* cesium tin chloride (CsSnCl3) in I4/mcm: GGA-PBEsol directional harmonic mean hole mass ⟨1/m_h*⟩⁻¹ 0.101 mₑ
* Hf3Te2SeH3I3 in Cm: TASK directional harmonic mean hole mass ⟨1/m_h*⟩⁻¹ 0.631 mₑ
* MgBeGe2P4 in I-4: DFT-LDA directional harmonic mean hole mass ⟨1/m_h*⟩⁻¹ 0.278 mₑ
* cesium rubidium calcium fluoride (CsRbCaF4) in I4mm: HLE17 (remark: doubtful) directional harmonic mean hole mass ⟨1/m_h*⟩⁻¹ 4.668 mₑ